Calculated properties

At the harmonic transition-state theory on r2SCAN+rVV10//rev-vdW-DF2 level, the reaction cyclo[C(CH2CH3)(O)CHCHCHCH]* → CH3CH2C(O)CHCHCHCH* on Rh(111) (remark: the same calculation in rev-vdW-DF2 missed its lab check on barriers; the slab's lower magnetic state isn't used) shows a log10(k_1/s⁻¹), forward step, T = 200 °C of 7.1, a log10(k_1/s⁻¹), forward step, T = 300 °C of 8.2, a log10(k_1/s⁻¹), forward step, T = 400 °C of 9.0 and a log₁₀ of the backward rate constant k_b (s⁻¹) at 300 °C of 2.4.

At the harmonic transition-state theory on rev-vdW-DF2 level, Al–Cl bond cleavage in adsorbed AlCl on Ru(0001), leaving Al* and Cl* (remark: this method missed its lab check on barriers) shows a log10(k_1/s⁻¹), forward step, T = 200 °C of 6.2, a log10(k_1/s⁻¹), forward step, T = 300 °C of 7.3, a log10(k_1/s⁻¹), forward step, T = 400 °C of 8.0, a log10 of the backward rate constant in site⁻¹ s⁻¹ at 300 °C and unit coverages of 9.0 and a log₁₀ of the surface reaction probability per collision from the gas phase at 300 °C of 0.0.

At the harmonic transition-state theory on rev-vdW-DF2 level, the reaction Mo(N(CH3)2)2* + H* → Mo(N(CH3)2)* + HN(CH3)2* on Mo(321) (remark: this method missed its lab check on barriers; the saddle is only one stage's, and another may be higher; DFT didn't follow the whole path) shows a common logarithm of the rate constant of the forward reaction in s⁻¹ per site, at 200 °C and unit coverages of -4.1, a common logarithm of the rate constant of the forward reaction in s⁻¹ per site, at 300 °C and unit coverages of -1.1, a common logarithm of the rate constant of the forward reaction in s⁻¹ per site, at 400 °C and unit coverages of 1.0 and a log10 of the backward rate constant in site⁻¹ s⁻¹ at 300 °C and unit coverages of 6.6.

According to harmonic transition-state theory on rev-vdW-DF2, the CCH2CHC* + O* → CCHCHC* + OH* step on the (211) surface of Ir (remark: this method missed its lab check on barriers) has a common logarithm of the rate constant of the forward reaction in s⁻¹ per site, at 200 °C and unit coverages of 1.0, a common logarithm of the rate constant of the forward reaction in s⁻¹ per site, at 300 °C and unit coverages of 3.1, a common logarithm of the rate constant of the forward reaction in s⁻¹ per site, at 400 °C and unit coverages of 4.6 and a log10 of the backward rate constant in site⁻¹ s⁻¹ at 300 °C and unit coverages of 3.0.